Simulation summary

At the DFT-r2SCAN level, the (0001) surface of Li5B4 in #164 shows a surface energy of 0.19 J/m^2.

At the DFT-r2SCAN level, the (112) surface of Ni3Si2 in #11 (spin-unpolarized) shows a surface energy of 1.88 J/m^2.